Formula  Space group  Functional  Elastic tensor component C33 [GPa]  Elastic tensor component C44 [GPa]  Poisson's ratio (Voigt–Reuss–Hill average)  Empirical Vickers hardness estimate [GPa]  Polycrystalline P-wave velocity [km/s]  Aggregate shear-wave velocity VS [km/s]
Al2BSb3  I-4m2  r²SCAN  117.2  46.78  0.248  5.965  5.039  2.916